First-principles data

Formula & Space group & Theory & Result \\
\hline
La3Zn4Sn4 & C2/m & r2SCAN meta-GGA & interband ε2 (0.5 eV) 30; interband ε2 (0.75 eV) 26; interband ε2 (1 eV) 25; interband ε2 (1.25 eV) 27; interband ε2 (1.5 eV) 27; interband ε2 (2 eV) 21 \\
SrZn$_2$Ge$_2$ & I4/mmm & r2SCAN meta-GGA & interband ε2 (3 eV) 20; interband ε2 (5 eV) 7.3 \\
L12 VIr$_3$ & - & r2SCAN meta-GGA & interband ε2 (3 eV) 32; interband ε2 (5 eV) 10 \\
AgAu6Zn4 & I-42m & r2SCAN meta-GGA & interband ε2 (3 eV) 4.8; interband ε2 (5 eV) 4.6 \\
Fe$_2$NiPdN & P4/mmm & r2SCAN meta-GGA & interband ε2 (0.5 eV) 38; interband ε2 (0.75 eV) 34; interband ε2 (1 eV) 36; interband ε2 (1.25 eV) 27; interband ε2 (1.5 eV) 25; interband ε2 (2 eV) 17 \\
Ba2RhZn & R3m & r²SCAN+rVV10 & interband ε2 (0.5 eV) 43; interband ε2 (0.75 eV) 20; interband ε2 (1 eV) 21; interband ε2 (1.25 eV) 18; interband ε2 (1.5 eV) 15; interband ε2 (2 eV) 12 \\
Zr$_4$Ni$_7$Ge$_6$ & Im$\bar{3}$m & r2SCAN meta-GGA & interband ε2 (0.5 eV) 31; interband ε2 (0.75 eV) 21; interband ε2 (1 eV) 22; interband ε2 (1.25 eV) 29; interband ε2 (1.5 eV) 30; interband ε2 (2 eV) 21 \\
Ti2Ta2In & I4/mmm & r2SCAN meta-GGA & interband ε2 (0.5 eV) 35; interband ε2 (0.75 eV) 23; interband ε2 (1 eV) 31; interband ε2 (1.25 eV) 30; interband ε2 (1.5 eV) 35; interband ε2 (2 eV) 21 \\